BaInGe2S6 [C2/c, #15] was studied in r2SCAN+rVV10, where its resistivity–mean free path product along the worst axis equals 580 ×10⁻¹⁶ Ω m².